First-principles data

Calculations on a surface Ru atom (bonded to 6 Al and 4 Ru, and to S of the adsorbate; 0.1 Å above the adsorbate-free surface's top heavy atom; one of 2 alike) beside intact adsorbed BuSH on bare RuAl(110) (coverage 1.00 per nm²) with RPBE ΔSCF on r2SCAN+rVV10 geometries (remark: its lab check passed, but had no case like this; at best metastable, as a reacted form is lower) yield a core-level Ru 3d5/2 binding-energy shift (relative to the substrate's own line) of 0.20 eV.